First-principles data

We ran HSE06 hybrid DFT on CsKSr$_2$Mg$_8$Al$_6$Si$_2$N$_{16}$ (P2/m) and found that its theoretical lowest direct bandgap is 4.11 eV.

When BiScO$_4$ (I4$_1$md) is calculated with HSE06 hybrid DFT, the theoretical lowest direct bandgap is 1.40 eV.

When YBiO4 (P2/c) is calculated with HSE06 hybrid DFT, the theoretical lowest direct bandgap is 2.22 eV.

We ran HSE06 hybrid DFT on BaB$_2$S (P4/nmm) and found that its theoretical lowest direct bandgap is 0.93 eV.

We ran HSE06 hybrid DFT on Ba$_2$Pb$_4$(OH)$_2$S$_5$ (R$\bar{3}$m) and found that its theoretical lowest direct bandgap is 1.41 eV.

When Cs$_2$SiTe$_3$ (C2/m) is calculated with HSE06 hybrid DFT, the theoretical lowest direct bandgap is 1.93 eV.

We ran HSE06 hybrid DFT on CaAl$_2$ThO$_6$ (P2$_1$/m) and found that its theoretical lowest direct bandgap is 6.38 eV.

When Ca$_3$Gd$_9$Al$_{13}$Si$_7$O$_{44}$N$_4$ (C2) is calculated with HSE06 hybrid DFT, the theoretical lowest direct bandgap is 4.64 eV.

We ran HSE06 hybrid DFT on SrNb2Se4 (P212121) and found that its theoretical lowest direct bandgap is 1.23 eV and its theoretical E$_{gap}$ with SO coupling is 1.08 eV.

When ZnB4N4 (No. 157) is calculated with HSE06 hybrid DFT, the theoretical lowest direct bandgap is 1.36 eV.

When ThB2O5 (Pnc2) is calculated with HSE06 hybrid DFT, the theoretical lowest direct bandgap is 6.10 eV and the theoretical density is 7.75 g/cm³. Measurements on ThB2O5 (monoclinic, C2/m) find a density of 5.502 g/cm³ (calculated from lattice constants, X-ray).

We ran HSE06 hybrid DFT on ScGa$_3$N$_4$ (Cmcm) and found that its theoretical lowest direct bandgap is 3.63 eV, its theoretical density is 5.11 g/cm³ and its decomposition energy ΔE$_d$ (compound minus competing phases) is 150 meV/atom.

When TaVO$_4$ (P$\bar{4}$2$_1$m) is calculated with HSE06 hybrid DFT, the theoretical lowest direct bandgap is 2.82 eV and the theoretical E$_{gap}$ with SO coupling is 2.81 eV.

When Cs$_4$Na$_3$CaBiTe$_3$ (C2/m) is calculated with HSE06+D3, the theoretical lowest direct bandgap is 2.07 eV, the theoretical E$_{gap}$ with SO coupling is 1.69 eV, the theoretical density is 4.43 g/cm³ and the decomposition energy ΔE$_d$ (compound minus competing phases) is 14 meV/atom.

We ran HSE06 hybrid DFT on K$_4$BeAs$_2$ (R$\bar{3}$m) and found that its theoretical lowest direct bandgap is 1.63 eV and its theoretical E$_{gap}$ with SO coupling is 1.56 eV.

We ran HSE06 hybrid DFT on Li$_3$CuAl$_2$O$_4$F$_2$ (P6$_3$/mmc) and found that its theoretical lowest direct bandgap is 4.16 eV.